- uncoated RuAl(110) substrate, ordered monolayer of the phosphonic acid C6H7O3P (R-PO(OH)2 → RPO3H* + ½ H2, R = phenyl): r2SCAN+rVV10 on rev-vdW-DF2 geometries (remark: this kind of calculation missed its lab check; r2SCAN+rVV10's magnetism here may be an artefact; at one density or more, a ring has leant over, and binds through its carbons) most favorable packing density by energy per molecule (3.19 or 3.99) 3.19 molecules/nm²
- hydroxylated monoclinic HfO<sub>2</sub>(-111) with 2.3 terminal and 2.3 bridging OH per nm², ordered monolayer of the silanetriol C18H40O3Si (O-H* + R-Si(OH)3 → O-Si(OH)2R* + H2O, R = octadecyl): rev-vdW-DF2 (remark: this kind of calculation missed its lab check; the silanes aren't cross-linked; at one density or more, protons moved, so the layer isn't quite the equation's product; at one density or more, includes a rearrangement of the surface) most favorable packing density by energy per molecule (2.29 or 4.58) 2.29 molecules/nm²
- bare wurtzite ZnO(10-10), ordered monolayer of the alcohol C10H5F17O (R-OH → RO* + H*, R = 1H,1H,2H,2H-perfluorodecyl, H* on a surface anion): r2SCAN+rVV10 on rev-vdW-DF2 geometries (remark: this kind of calculation missed its lab check; at one density or more, protons moved, so the layer isn't quite the equation's product) optimal packing density among 1.99, 2.39 and 2.98 (lowest energy per molecule) 1.99 molecules/nm²
- bare CoSi2(111), ending in a Si-Co-Si trilayer, ordered monolayer of the carboxylic acid C9H18O2 (R-COOH → RCOO* + ½ H2, R = octyl): rev-vdW-DF2 (remark: this kind of calculation missed its lab check; at one density or more, includes a rearrangement of the surface) optimal packing density among 3.28, 4.1 and 5.47 (lowest energy per molecule) 4.10 molecules/nm²